initially bare TiN(100), after adsorbing 8.4 F per nm² (0.71 nm² cell) was studied in r²SCAN+rVV10, where its total number of ruptured back bonds in the cell equals 0.0.

Within r²SCAN+rVV10, Si0.5Ge0.5(100)-(2×1), with one H on each dimer atom, after adsorbing 4.9 HF per nm² (1.23 nm² cell) (remark: a rebuilt layer, which a real surface needn't reach; one random arrangement of the alloy) is found to have a total number of ruptured back bonds in the cell of 8.

HF-adsorbed MgO(100) (surface density 17.0 HF nm⁻², no preadsorbed species) (1.41 nm² cell) was studied in r²SCAN+rVV10 (remark: a rebuilt layer, which a real surface needn't reach), where its total number of ruptured back bonds in the cell equals 53.

initially bare anatase TiO2(101), after replacing 7.8 O per nm² by S (1.16 nm² cell) was studied in r²SCAN+rVV10, where its total number of ruptured back bonds in the cell equals 0.0.